Computed values

Within r²SCAN, ordered ScTa0.5Nb0.5O4 (C2, no. 5) is found to have an energy relative to the P2 ordering with 75% unlike pairs of 43.55 meV atom⁻¹.